With DFT-r2SCAN, we obtain for orthorhombic ScAl5 in Cmmm, #65 a σ_abs/V for a small spherical nanoparticle in water at λ = 400–700 nm of 8.0 μm²/μm³ and a σ_abs/V for a small spherical nanoparticle in water at λ = 700–1350 nm of 2.8 μm²/μm³.
Calculations on RbK3P2O7 in C2221 with r²SCAN shifted to the HSE06 gap yield a direct-transition absorption onset at α = 1 × 10⁴ cm⁻¹ of 7.00 eV, a calculated E_onset − E_g of 1.06 eV, a direct-transition absorption onset at α = 10 × 10⁴ cm⁻¹ of 8.38 eV, an α_direct at λ = 589 nm of 0.00 per μm and an ideal solar cell efficiency for a 0.5 μm thick absorber with direct absorption only of 0.0 %.
With r²SCAN+rVV10, we obtain for LaTeI in Pmmn an electron effective mass along the a axis of 1.3 m_e, an electron mass parallel to the b-axis of 1.3 m_e and an effective electron mass in the c direction of 1.9 m_e.
Calculations on Sc2Pd2In in Immm with DFT-r2SCAN yield an interband ε_2 at 3 eV of 12 and an interband ε_2 at 5 eV of 8.5.
Calculations on ScMgRuCu in F-43m with DFT-r2SCAN yield an E_f of -0.23 eV atom⁻¹.
With r²SCAN+U, we obtain for triclinic FeTe6O13 in P-1, #2 a stiffness matrix element C44 of 31.5 GPa, a stiffness matrix element C55 of 31.0 GPa, a stiffness matrix element C66 of 35.8 GPa, a stiffness matrix element C14 of 13.7 GPa, a stiffness matrix element C15 of -1.8 GPa and a stiffness matrix element C16 of 4.4 GPa.
With r²SCAN+rVV10, we obtain for tetragonal HfTe in P4/nmm, #129 a modulus of elasticity in shear of 37.3 GPa, a Young modulus of 91.0 GPa, a lateral contraction ratio ν of 0.22, a ρ of 10.3 g/cm3, a bulk modulus (K) of 38.2 GPa and a universal elastic anisotropy (A_U) of 2.5.
With DFT-r2SCAN, we obtain for monoclinic Sr4PtN in C2/c, #15 a reflectance at 450 nm of 27 %, a reflectance at 550 nm of 29 %, a reflectance at 633 nm of 32 % and a reflectance at 650 nm of 34 %.